Computed values

## diamond cubic Si, Li–Au complex (Li_i–Au_Si), charge +1, spin 3/2, about C3v symmetry, nucleus: Si with 4 Si at 2.34 to 2.35 Å, 6.08 Å from the atom with the most spin, mean of 3 alike
PBEsol on HSE06 geometries results
remark: the ground state is unsure; the isotropic part lacks core polarization
A_iso(²⁹Si): -3.84 MHz
A_dip(²⁹Si) (A∥ = A_iso + 2A_dip): -1.36 MHz

## 4H-SiC in P63mc, #186, Mg–As complex (MgSi–AsSi), 4H polytype, charge 0, spin 1/2, on the quasi-cubic site of Si and the quasi-cubic site of Si, about C1 symmetry, nucleus: Si with 4 C at 1.85 to 1.89 Å, 1.85 Å from the atom with the most spin, the lower in isotropic coupling's size of 2 such
r2SCAN on HSE06 geometries results
remark: the isotropic part lacks core polarization
A_iso(²⁹Si): 27.1 MHz
A_dip(²⁹Si) (A∥ = A_iso + 2A_dip): 0.67 MHz